Computed values

With GLLB-SC, we obtain for Br5Pb4Sb (C2/m, no. 12) a hole mass (harmonic mean over directions) of 0.279 m_e.
Calculations on CdGeO3 (R-3c, no. 167) with MACE-MPA-0 (machine-learned potential) yield a lowest optical phonon at the zone centre (negative if imaginary) of 35.75 cm⁻¹.
With DFT (r2SCAN), we obtain for BeTe (P42/mnm) a calculated smallest direct gap of 2.592 eV. Experimentally, BeTe (F-43m) has a smallest direct gap of 4.1 eV (298 K).
With DFT (r2SCAN), we obtain for CrCo2 (Cmcm) (-1% biaxial strain in the (001) plane) a longest distance from Cr to its first shell of neighbours of 2.437 Å and a strain normal to the (001) plane of 0.586 %.